Simulation summary

## TiTaSi2 in P-6m2, neutral Ta vacancy, 36-atom cell
r²SCAN results
density of states within about 0.4 eV of the Fermi level: 0.480 states/eV per atom